Calculated properties

We ran SevenNet-0 (machine-learned potential) on CuCr2SnO6 (space group R3) (remark: without LO-TO splitting) and found that its highest optical phonon frequency at Γ is 563 cm^-1.
When a 2D form of TiS$_{2}$ (+2% biaxial strain in its plane) is calculated with SevenNet-l3i5 (machine-learned potential) (remark: without LO-TO splitting), the highest optical phonon frequency at Γ is 373 cm^-1.
When UIr2Ge2 (space group I4/mmm) (+3% biaxial strain in the (001) plane) is calculated with DFT (PBEsol) (remark: not the ground state; without LO-TO splitting), the highest optical phonon frequency at Γ is 307 cm^-1.
When ordered Cd$_{0.25}$Hg$_{0.75}$S$_{0.25}$Te$_{0.75}$ (space group Amm2) is calculated with MACE-MPA-0 (machine-learned potential) (remark: without LO-TO splitting), the highest optical phonon frequency at Γ is 200 cm^-1.